Calculated properties

- r-Al₂Ti: r2SCAN formation energy per atom -0.47 eV/atom
- Hg₅K₁₆Te₈ (P4/mmm): r2SCAN+rVV10 formation energy per atom -0.97 eV/atom
- O₁₆Si₃V₁₀ (R3̄m): r2SCAN computed electronic band gap 1.46 eV
- La₁₂NRu₃₆Si₂₃ (P6̄m2): r2SCAN computed electronic band gap 0.00 eV
- Ca₂Cu₂Sn₃ (Cmcm): r2SCAN+rVV10 elongation of the Wulff shape 1.04, equilibrium crystal shape (ECS) flatness 1.01, percentage of total facet area from the dominant form in the equilibrium morphology 38 %, mean surface energy of the equilibrium morphology 0.87 J m⁻², formation energy ΔEf for a 5 nm crystallite -0.278 eV/atom, particle sphericity from the Wulff construction 0.95
- Cl₅La₆NiO₁₃W₂ (P1̄), (100) surface: r2SCAN+rVV10 ionization potential 3.88 eV
- Sr2CoRuO6 (C2): r2SCAN volume per atom 12.0 Å3/atom
- KInHfTeSe6 (P312): r2SCAN+rVV10 volume per atom 31.3 Å3/atom
- AlFeRuV (F4̄3m), (111) surface, spin-restricted: r2SCAN surface energy per unit area 3.58 J m⁻²
- SnSiO4 (I41/amd): r2SCAN+rVV10 net magnetization 0.00 μB/atom
- B₂Mo₂Ta (P4/mbm): r2SCAN+rVV10 D_calc 11.18 g/cc, formation energy ΔEcp relative to the most competing phases 94 meV/atom, cohesion energy 7.06 eV/atom, density of states at the Fermi level 0.48 per eV per atom
- SSi₃Zr₂ (Cmcm), (010) surface, slab: large: r2SCAN H adsorption energy (r2SCAN) 0.76 eV